Computed values

| Crystal | Space group | System | Theory | Remark | Result | experiment |
|---|---|---|---|---|---|---|
| Ta3NbCN3 | P3m1 | - | DFT (PBEsol) | - | min. optical phonon freq. at Γ (imag. as negative) 99.56 cm⁻¹; phonon resistivity ρ_ph perpendicular to c at T = 300 K 15.00 μΩ·cm; phonon-limited resistivity along the c axis at 300 K 121.7 μΩ·cm; electron-phonon coupling parameter 0.238; electron mean free path (EMFP) at 300 K 8.222 nm | - |
| Pb2HfSiO8 | I-4m2 | - | rMGGAC | - | direction-averaged hole mass m_h (harmonic mean) 4.094 m0 | - |
| Ga4Pt2Sc | R-3m | - | rVV10 | - | volume per atom 17.6 A^3/atom | - |
| GaInNa2Se4 | I-4 | pressurized to 1.5 GPa | PBE0-1/3 | - | calculated bandgap energy 3.86 eV | - |
| SnSi4Ge2C | Cm | biaxially strained by -4.5% in the (001) plane | DFT-LDA | without LO-TO splitting | highest optical phonon frequency at Γ 782 cm⁻¹ | - |
| GaCa2Sr | P4/mmm | - | r2SCAN+rVV10 | doubtful | avg. Fermi velocity v_F 4.353 10⁵ m/s | - |
| Ba2SrAg | P4/mmm | - | WC | - | volume per atom 43.5 A^3/atom | - |
| R-Nb2O5 | - | shear strain of +5.4% between the [010] and [001] directions | DFT (PBEsol) | - | total (electronic + ionic) dielectric constant 24.9 | unstrained Nb2O5 (amorphous): static permittivity 40 |
| ScAuSi | F-43m | - | AM05 | - | calculated min. direct gap 1.619 eV | - |
| Sc2LaNC2 | P-3m1 | - | MACE-MPA-0 (machine-learned potential) | - | formation energy from the elements -0.51 eV per atom | - |
| BiYLa | P4/nmm | - | GAM | - | DOS within ~0.4 eV of E_F 1.676 states/eV per atom | - |
| SrK2SiO4 | I-42m | - | HSE06 hybrid DFT | - | volume per atom 17.0 A^3/atom | - |
| CuAgAl2C2O2Cl8 | P1 | - | HSE06+D3(BJ) | - | formation energy from the elements -1.16 eV per atom | - |
| LaBa3O4 | C2/m | biaxially strained by -4.5% in the (001) plane | HSE06 hybrid DFT | - | calculated bandgap energy 0.00 eV | - |
| NbTi5N6 | P-3m1 | - | DFT (PBEsol) | - | second-order elastic constant C33 514.9 GPa; second-order elastic constant C44 229.0 GPa; VRH Poisson's ratio 0.242; polycrystalline longitudinal elastic wave velocity v_l 9.608 km/s; transverse sound velocity v_t of the polycrystalline aggregate 5.608 km/s; Debye temperature from elastic wave velocities 874.5 K | - |
| NaGaIn2F6 | R-3m | - | PET-MAD-S 1.6 (machine-learned potential) | - | min. optical phonon freq. at Γ (imag. as negative) 40.52 cm⁻¹ | - |